Simulation summary

Q: What does BEEF-vdW give for YbBeSi (No. 129)?
A: The magnetic moment per atom is 0.00 μB per atom.

Task: estimate the DFT-r2SCAN result for PbSiO4 (No. 141).
Answer: electronic dielectric permittivity εel (r2SCAN meta-GGA) 4.83

Q: What does r2SCAN+rVV10 give for LaBr (No. 194)?
A: The lowest plasma frequency ωp along any direction is 0.91 eV, the intraband plasma frequency maximised over crystal directions is 4.13 eV, the root mean square Fermi velocity is 5.58 10⁵ m/s, the product of bulk resistivity and electron mean free path is 25.1 10⁻¹⁶ Ω m², the (ρλ)_min (best transport axis) is 17.2 10⁻¹⁶ Ω m² and the ρ × λ (worst-case axis) is 271.3 10⁻¹⁶ Ω m².

Q: What does phonons alone in r2SCAN, at 300 K give for LiRu3Al4 (Pmmm)?
A: The r2SCAN electron mean free path at 300 K is 11.7 nm.

Task: estimate the r2SCAN with spin-orbit coupling result for cubic double perovskite Sr2AlSbO6.
Answer: valley splitting Δv of the valence band edge at the r²SCAN level 0.000 meV

Q: What does r2SCAN+rVV10 give for Ca2BeAs2 (P-6m2)?
A: The density is 3.59 g/cm3, the E_compound − E_competing phases is 193 meV/atom, the atomisation energy per atom is 3.83 eV per atom and the electronic density of states at the Fermi level N(EF) is 0.31 per eV per atom.

Task: estimate the DFT-r2SCAN result for BaGaSn (No. 156).
Answer: volume per atom 32.0 Å³ per atom

Q: What does r2SCAN, for the best-conducting or the mean polarisation give for Zr2Ni3Si4 (No. 64) (remark: above a zero of ε1 at 0.75 eV that is too damped to count)?
A: The lowest plasmon energy ħω_p (highest-conductivity or averaged polarization) is 19.37 eV.

Task: estimate the r2SCAN, from the optical spectrum result for MgPd4Al2Si (No. 123).
Answer: conduction-electron plasma energy 7.49 eV

Q: What does DFT-r2SCAN give for KCuThSe3 (No. 63)?
A: The εs is 11.9.

Q: What does DFT-r2SCAN give for PbSb2Te4 (No. 164)?
A: The electronic dielectric constant is 22.11.

Q: What does DFT-r2SCAN give for PrNi2Si2 (No. 139)?
A: The r2SCAN resistivity of a square wire of width 8 nm at 300 K is 21.3 uOhm cm.